Computed values

Calculations on Sn at the Σ5 (210)[001] symmetric tilt grain boundary in bcc W (one solute atom per 0.90 nm²) with GGA-PBEsol (remark: the same calculation in r2SCAN missed its lab check) yield a solute binding energy at the most stable site relative to a substitutional site in bulk W, negative if bound of -1.21 eV.